Calculated properties

According to HSE06 hybrid DFT, CaAg₂SnSe₄ (space group I222) has a calculated direct gap Eg^dir of 1.24 eV, a calculated E_gap with SO coupling of 0.77 eV and a calculated lowest direct energy gap with spin–orbit effects of 1.24 eV.

At the r2SCAN+rVV10 shifted to the HSE06 gap level, C₁₀H₁₅N₃O₅ (space group P2₁) shows a refractive index at 589 nm for light polarized at 39° to a of 1.56, a refractive index along the b axis at 589 nm of 1.70 and an index of refraction at 589 nm for light polarized 42° from the c-axis of 1.83.

At the r2SCAN meta-GGA level, Ca2RhZn (space group Amm2) shows a N(EF) of 0.41 per eV per atom.

At the r2SCAN meta-GGA level, BaSr₂Ag₉ (space group R3̄m) shows a volume of 23.3 A^3/atom.

According to r2SCAN meta-GGA, Cu₂Zn₄Al (space group Cmmm) has a reflectivity for light of wavelength 450 nm of 73 %, a reflectivity for light of wavelength 550 nm of 73 %, a reflectivity for light of wavelength 633 nm of 73 % and a reflectivity for light of wavelength 650 nm of 73 %.

At the r2SCAN meta-GGA level, natrolite (Na₂Al₂Si₃O₁₀·2H₂O) shows a G of 33.5 GPa, a Young's modulus of 83.2 GPa, a Poisson's ratio of 0.24, a mass density of 2.26 g/cm³, a bulk modulus of 51.4 GPa and a Ranganathan–Ostoja-Starzewski anisotropy index of 0.57. As measured, it has a shear modulus of 28 GPa (natrolite), a Poisson's ratio of 0.25 (natrolite, isotropic polycrystalline average), a density of 2.25 g/cm³ (natrolite, specific gravity) and a bulk modulus of 46.6 GPa (natrolite).

According to r2SCAN meta-GGA, Ca₂Ru₂Ga (space group Immm) has a mean Bader atomic volume of calcium of 14.3 Å³, a mean Bader atomic volume of ruthenium of 26.8 Å³ and a mean Bader atomic volume of gallium of 21.3 Å³.

At the r2SCAN meta-GGA level, NiPdAs (space group Pnma) shows a nickel electric field gradient (Vzz) of -2.49 ×10²¹ V/m², a ηQ(Ni) of 0.09, a magnitude of the Ni quadrupole coupling constant of 9.76 MHz, a Ni NQR frequency ν_NQR (highest line) of 4.89 MHz, an arsenic electric field gradient (Vzz) of -6.81 ×10²¹ V/m² and a ηQ(As) of 0.79.